Computed values

1. zinc-blende SiGe in #216, pair made of a silicon vacancy defect and phosphorus incorporated on the silicon sublattice, an ordered alloy, charge 0, spin 1/2, about C1 symmetry, nucleus: Si with 4 Ge at 2.40 to 2.49 Å, 5.81 Å from the atom with the most spin: r²SCAN on HSE06 geometries (remark: the ground state is unsure; the isotropic part lacks core polarization) isotropic ²⁹Si hyperfine coupling a -34.7 MHz, axial ²⁹Si hyperfine coupling b (A∥ = a + 2b) -5.13 MHz
2. Al(CH$_3$)$_2$ adsorbed on the Ru(0001) surface: optB88-vdW//rev-vdW-DF2 (remark: the same calculation in rev-vdW-DF2 missed its lab check; some starts fell apart, so it may be short-lived) formation energy (against Al(s), CH4(g) and H2(g)) -0.55 eV
3. interstitial O in amorphous InGaZnO4 of low density (4.75 g/cm³), charge 0, as a peroxide ion, with O bonded to In at 2.17 Å, In at 2.25 Å, and O bonded to Zn at 2.09 Å, In at 2.16 Å: r²SCAN (remark: a learned potential made the glass) O-O bond length 1.479 Å, highest harmonic wavenumber of the defect's atoms, with the host held 883 cm-1, mean Bader charge of that O -0.70 e
4. 4H-SiC in #186, iron incorporated on the silicon sublattice, polytype 4H, h site of the Si sublattice, defect charge +1, spin moment 1 μ$_B$, 1×10²⁰ defects per cm³, excluding scattering by free carriers: HSE06 (partly with r²SCAN force constants) + T-matrix and Boltzmann transport (remark: the same calculation in r2SCAN missed its lab check on dopants that give free carriers; leaves out scattering by the defect's spin or reorientation; from a small supercell, whose images affect the defect strongly) mean phonon-defect scattering rate from the mass change alone (2 THz) 0.076 ns⁻¹, mean phonon-defect scattering rate from the mass change alone (3 THz) 0.44 ns⁻¹, mean phonon-defect scattering rate from the mass change alone (4 THz) 1.8 ns⁻¹, mean phonon-defect scattering rate from the mass change alone (6 THz) 22 ns⁻¹, mean phonon-defect scattering rate from the mass change alone (8 THz) 99 ns⁻¹, mean phonon-defect scattering rate from the mass change alone (12 THz) 46 ns⁻¹
5. aqueous conversion of [MoO2(C4H5O6)(OH)(H2O)] (distorted octahedral, singlet, ligand bound by 1 alcohol OH and 1 carboxyl O, protonated at alcohol O, carboxyl O and coordinated alcohol O) to [MoO2(C4H5O6)(OH)(H2O)] (octahedral, singlet, ligand bound by 1 alcohol O and 1 carboxyl O, protonated at alcohol O and carboxyl O ×2), ligand, in any protonation state: L-tartrate: PBE0-D3(BJ)/SMD//B3LYP-D4 with no outer waters (remark: not checked against measurements) standard Gibbs energy change at 25 °C 12.4 kJ/mol
6. Al$_2$O$_3$/As-terminated In$_{0.5}$Ga$_{0.5}$As(001), model's 3 As atoms bonded to one As, one Ga and one In in the In0.5Ga0.5As in a stack: PBEsol on HSE06 geometries (remark: atoms' shifts narrowly missed their lab check; one small model of the interface; the alloy is an ordered stand-in) mean initial-state As 3d binding-energy shift (relative to the mean line inside the In0.5Ga0.5As) 0.04 eV, lowest initial-state As 3d binding-energy shift (relative to the mean line inside the In0.5Ga0.5As) -0.16 eV, highest initial-state As 3d binding-energy shift (relative to the mean line inside the In0.5Ga0.5As) 0.22 eV
7. OH-terminated α-cristobalite SiO$_2$(101) bearing 4.9 single Si–OH groups per square nanometer, Ta atom (in C10H31N5Ta; bonded to 5 N, and to O of the surface) of reacted Ta(NMe2)5 (turned into C10H31N5Ta (with H from the slab, on O)), surface coverage 0.61 nm⁻²: r²SCAN ΔSCF on r²SCAN+rVV10 geometries (remark: its lab check passed, but had no case like this; its calibration, in a metal, may not carry over; other products may be lower; less sure for a transition metal in a compound) core-level Ta 4f7/2 binding energy (from the vacuum level of the adsorbate-free surface, calibrated to one measured line) 30.41 eV
8. nickel silicide Ni$_2$Si in #62, V_Ni-V_Si divacancy: r²SCAN (remark: not checked against measurements; a lower path may exist) migration volume (along c) 0.5 Å³, Vineyard attempt frequency (along c) 25 THz, magnitude of the saddle's imaginary frequency (along c) 4.5 THz
9. cyclo-C(CH$_3$)CH$_2$CH$_2$CHCH adsorbed on Rh(211): rev-vdW-DF2 (remark: this method missed its lab check) formation energy (against CH4(g) and H2(g)) 3.51 eV
10. gas-phase dissociative electron attachment e⁻ + SiH(NHMe) → Si(NHMe) + H⁻: ωB97M-V//ωB97X-D3(BJ) (remark: not checked against measurements) thermochemical threshold energy at 0 K 2.50 eV
11. hydroxylated monoclinic ZrO2(-111), with 4.5 bridging OH per nm², surface O atom (bonded to H and 2 Zr; donating an H bond to O; 0.3 Å below the adsorbate-free surface's top heavy atom) beside intact adsorbed HCOOH, coverage 0.75 per nm²: PBEsol ΔSCF on r²SCAN+rVV10 geometries (remark: its lab check passed, but had no case like this; at best metastable, as a reacted form is lower; a bond of the surface opens) core-level O 1s binding energy (from the vacuum level of the adsorbate-free surface, calibrated to one measured line) 535.44 eV, core-level O 1s binding-energy shift (relative to the substrate's own line) 0.61 eV
12. bare Co(0001), tricarbonyl(trimethylenemethane)ruthenium adsorbed on a full inhibitor layer of acetylacetone (enol) (bound by Hacac → C5H7O2* + ½ H2; 2.7 per nm²), less one molecule per cell,, 1.47 nm² cell: r²SCAN+rVV10 (remark: the inhibitors move aside, over an unknown barrier) shortest distance from the molecule's C to the surface's Co 1.95 Å, height of the precursor's Ru above the undisturbed layer's top heavy atom -0.9 Å, net Bader charge of the adsorbed molecule -1.70 e
13. 5-fold site on the GaF$_3$(01$\bar{1}$2) surface, reaction Ga* + 3 F* + HCOOH(g) → Ga vacancy + GaF2(HCOO)(g) + HF(g) at a top Ga atom (originally bonded to 5 F), 2.01 nm^2 surface supercell: HSE06-D3(BJ)//r²SCAN+rVV10 (remark: r2SCAN+rVV10 missed its lab check on which materials etch) overall reaction energy per atom removed 3.80 eV
14. bare TiN(100), MoF6 adsorbed on a full inhibitor layer of butylphosphonic acid (bound by BuPO3H2 → PC4H10O3* + ½ H2; 5.6 per nm²), 1.78 nm² cell: r²SCAN+rVV10 (remark: the adsorbed precursor is ionized, so this holds only at about one per cell) shortest distance from the molecule's F to an inhibitor's H 2.32 Å, height of the precursor's Mo above the undisturbed layer's top heavy atom 2.6 Å, net Bader charge of the adsorbed molecule -0.62 e
15. monoclinic HfO2(010) between Mo(110) electrodes, Mo atom (bonded to 14 Mo at 2.67 to 3.19 Å; 4.4 Å into the electrode from the electrode's outer plane) in a stack: r²SCAN (remark: one small model of the interface) Bader charge of Mo (ground state) 0.00 e
16. the gas-phase reaction Ru2Cl4(CO)6 → Ru2Cl4(CO)5 + CO: a collision-limit estimate on CCSD(T)//PBE0-D3(BJ) with Lindemann falloff (remark: not checked against measurements) log10 of an upper bound on the rate constant in s⁻¹ (300 °C, in 100 Pa of N2) 6.8
17. diamond-cubic Ge in Fd-3m, B on Ge's site next to interstitial F, at the measured lattice, charge 0, atom: Ge with 1 F at 1.97 Å and 3 Ge at 2.42 to 2.43 Å, 2.0 Å from the defect: r²SCAN ΔSCF (remark: such values missed their lab check; one k-point can split like atoms by about 0.3 eV) core-level Ge 2p binding-energy shift (relative to the perfect crystal) 0.82 eV, initial-state part of the Ge 2p shift (relative to the perfect crystal) 0.78 eV, final-state (screening) part of the Ge 2p shift (relative to the perfect crystal) 0.04 eV
18. Si substituting for W at the coincidence interface of tetragonal WSi2(110) with Si-terminated 3C-SiC(111), substituting for W 1.3 Å from the interface plane, one antisite atom per 0.71 nm², matched at 4:9 surface cells, rotated by 0.2°, SiC strained by -1.7% and -2.5%: r²SCAN (remark: not checked against measurements; an idealized interface, with no sites tried inside the SiC) segregation energy from a substitutional site in bulk WSi2 (negative if bound) -3.10 eV
19. elementary step AlH$_3$Br* + * → AlH$_3$* + Br* on Al$_3$Ta(110) with Al termination: harmonic transition-state theory on rev-vdW-DF2 (remark: this method missed its lab check on barriers) log10 of the forward rate constant in s⁻¹ (200 °C) 11.7, log10 of the forward rate constant in s⁻¹ (300 °C) 11.9, log10 of the forward rate constant in s⁻¹ (400 °C) 12.1, log10 of the backward rate constant in s⁻¹ (300 °C, per site at unit coverages) 11.0
20. bare Mo(110) slab, C atom (bonded to 2 H, O and C; one of 4 alike) of intact adsorbed Si(OEt)4, surface coverage 0.89 nm⁻²: r²SCAN ΔSCF on r²SCAN+rVV10 geometries (remark: not checked against measurements; partly dissociated, with a bond stretched by over 18%) core-level C 1s binding-energy shift (relative to C bonded to 2 H, O and C in gaseous Si(OEt)4, after adding the adsorbate-free surface's work function) -0.91 eV, initial-state part of the C 1s shift (relative to C bonded to 2 H, O and C in gaseous Si(OEt)4, after adding the adsorbate-free surface's work function) 1.41 eV, final-state (screening) part of the C 1s shift (relative to C bonded to 2 H, O and C in gaseous Si(OEt)4, after adding the adsorbate-free surface's work function) -2.32 eV
21. zinc-blende CdTe, RTA, 300 K: HSE06 (partly with r²SCAN force constants) + Boltzmann transport (3- and 4-phonon and isotope scattering) phonon mean free path (below which 10% of the heat is carried) 11 nm, phonon mean free path (below which 50% of the heat is carried) 180 nm, phonon mean free path (below which 90% of the heat is carried) 1400 nm
22. the gas-phase dissociation GaH2(OH)⁺ → GaH2 + OH⁺: ωB97M-V//ωB97X-D3(BJ) (remark: not checked against measurements) dissociation energy at 0 K 7.10 eV
23. oxygen vacancy in amorphous In–Ga–Zn–O (In:Ga:Zn = 3:1:1), site-averaged, N = 3, O-site neighbors: 4 In: HSE06 (remark: a learned potential made the glass; not checked against measurements; the RPA puts such levels lower in energy; leaves out sites that trap nothing; some of its traps are shallow in r2SCAN, and may ionise in a larger cell) transition level below conduction band (+2/0) -0.21 eV, transition level below conduction band (+2/0, with both charges kept at one site) -0.15 eV
24. gaseous NiHF, name: fluorohydridonickel: ωB97M-V//ωB97X-D3(BJ) change in the anion's energy on relaxing from the neutral's geometry -0.13 eV
25. amorphous In-Ga-Zn oxide (In:Ga:Zn = 1:1:4), O atom (bonded to 1 In and 3 Zn; 3.00 Å from the defect) at interstitial H (charge -1; as a hydroxyl; nearest metals Zn at 2.4 Å, Zn at 2.5 Å, Ga at 2.5 Å, Ga at 2.8 Å and In at 3.2 Å): LAK on r²SCAN geometries (remark: such values missed their lab check; a learned potential made the glass; it may ionize in a larger cell; metals trap two of the electrons, and in HSE06 such forms are almost never as stable as charge +1; includes a lasting rearrangement of the glass) quadrupole coupling C_Q of ¹⁷O -2.52 MHz
26. isolated neutral Br–Os atom pair, lowest-energy electronic solution found, interaction potential in units of the bare nucleus–nucleus Coulomb energy: scalar-relativistic r²SCAN (remark: not checked against measurements) screening function (0.8 Å apart) 0.0115, screening function (0.9 Å apart) 0.00799, screening function (1 Å apart) 0.00554
27. cyclo[CH2CH2CH2CHCH2CH2CHCH] adsorbed on Ir(211): r²SCAN+rVV10//rev-vdW-DF2 (remark: the same calculation in rev-vdW-DF2 missed its lab check) formation energy (against CH4(g) and H2(g)) 5.34 eV
28. layered hexagonal (held flat) ZnO with Sr on 33.3% of the cation sites, stress-free, one quasi-random Zn32Sr16O48 cell: r²SCAN (remark: the same calculation in HSE06 missed its lab check) calculated band gap (counting any defect levels) 1.85 eV
29. La-substituted m-phase HfO$_2$ (P21/c) with a La cation fraction of 12.5% and a compensating O-vacancy fraction of 3.12%, fully relaxed, single Hf$_{28}$La$_4$O$_{62}$ SQS: r²SCAN+rVV10 (remark: not checked against measurements) mean optical permittivity 4.52
30. aqueous cleavage of the Ge-Si bond of Ge(OSiH3)3-SiH3 (a cluster model of SiGe under its native oxide) by F⁻, associative attack at 1 molar etchant, with 3 more water molecules included explicitly: r²SCAN-D4/SMD//B3LYP-D4 (remark: this method missed its lab check; no saddle was found, so a constrained structure stands in for it; in ωB97M-V/SMD it lies below a neighboring minimum, so is no barrier from that side) Gibbs energy of the first transition state relative to the separated reactants (Ge-F forms, 25 °C) 26.6 kJ/mol
31. x = 1.5 composition of a-SiOₓ modeled by Si$_{44}$O$_{66}$, reaction Si-Si + HF → Si-F + H-Si of one molecule with one Si-Si bond, mean value for 3 representative bonds: PBE0-D3(BJ) on r²SCAN+rVV10 geometries (remark: the same calculation in r2SCAN+rVV10 missed its lab check on reaction energies; the glass is a bond-switching model) reaction energy (from the free gas and the empty glass, negative if favourable) -0.50 eV
32. gaseous TaOBr2⁺, cation of: dibromooxotantalum: ωB97M-V//ωB97X-D3(BJ) ground-state spin multiplicity 1